DFT results

When Fr2NaMo3F12 (space group R-3m) is calculated with r2SCAN+U shifted to the HSE06 gap, the refractive index at 589 nm (E ⊥ c) is 1.56 and the n (E ∥ c, λ = 589 nm) is 1.59.
We ran r2SCAN shifted to the HSE06 gap on CsZn4(BO3)3 (space group No. 13) and found that its n (λ = 589 nm, E at 43° to a) is 1.64, its refractive index along the b axis at 589 nm is 1.69 and its refractive index at 45° from [001] at a wavelength of 589 nm is 1.70.
When Ag2TcCl6 (space group R-3) is calculated with r2SCAN+rVV10 shifted to the HSE06 gap, the refractive index at 589 nm (E ⊥ c) is 2.40 and the n (E ∥ c, λ = 589 nm) is 2.34.
When Gd2SnS5 (gadolinium tin sulfide) (space group No. 55) is calculated with r2SCAN shifted to the HSE06 gap, the a-axis refractive index at 589 nm is 3.36, the refractive index along the b axis at 589 nm is 3.30 and the n (E ∥ c, λ = 589 nm) is 3.15.